DFT results

According to r²SCAN, CuAuSe3S (space group #11) has an electron effective mass at 5° from the c axis of 0.17 m_e, an electron effective mass at 5° from the normal to the bc plane of 0.77 m_e and an electron effective mass along b of 2.1 m_e.

According to r²SCAN+rVV10, Na3AsBr6 (space group #14) has an electron effective mass along b of 0.73 m_e, an electron effective mass at 14° from the normal to the bc plane of 1.6 m_e and an electron effective mass at 14° from the c axis of 4.4 m_e.

According to r²SCAN, LiCe3S6 (space group #36) has an electron effective mass along the a axis of 18 m_e.

According to r²SCAN+rVV10, C (space group Immm) has an electron effective mass along b of 0.49 m_e, an electron effective mass along the a axis of 1.5 m_e and an electron effective mass along c of 3.6 m_e. When C (bilayer graphene) is measured, the electron mass is 0.035 m_e (in the basal plane, cyclotron effective mass, gated bilayer on oxidised silicon, carrier density 1.5e11 to 5e12 per cm2, Shubnikov-de Haas temperature dependence). When C (diamond, Fd-3m) is measured, the electron mass is 0.386 m_e (single crystal, conductivity, time-resolved cyclotron resonance).

At the r²SCAN+rVV10 level, Pt(NH3)4Cl2 (space group #139) shows an ab-plane effective electron mass of 0.54 m_e and an electron effective mass along c of 0.78 m_e.

According to r²SCAN, Gd3SbO3 (space group #12) has an electron effective mass at 11° from the c axis of 1.4 m_e, an electron effective mass along b of 3.9 m_e and an electron effective mass at 11° from the normal to the bc plane of 4.7 m_e.

According to r²SCAN+U, SmCrO3 (space group Pnma) has an electron effective mass along c of 1.2 m_e, an electron effective mass along the a axis of 1.2 m_e and an electron effective mass along b of 1.2 m_e.

At the r²SCAN+rVV10 level, Na2(NH3)8P3H3 (space group #11) shows a me* at 9° from [10−1] of 0.73 m_e, an electron effective mass along b of 0.79 m_e and a me* at 11° from [101] of 1.4 m_e.

At the r²SCAN+U+rVV10 level, nickel sulfate (space group #11) shows a me* (5° from [100]) of 5.9 m_e and an electron effective mass along b of 22 m_e.

At the r²SCAN+rVV10 level, KScGeSe3 (space group #11) shows an electron effective mass along b of 0.16 m_e, a me* (11° from [100]) of 1.3 m_e and a me* at 11° from the ab-plane normal of 6.1 m_e.

According to r²SCAN+U, Y2ScVO6 (space group R3) has an ab-plane effective electron mass of 23 m_e and an electron effective mass along c of 5.6 m_e.

At the r²SCAN+rVV10 level, Bi2HfS5 (space group #63) shows an electron effective mass along the a axis of 0.37 m_e, an electron effective mass along b of 0.93 m_e and an electron effective mass along c of 4.0 m_e.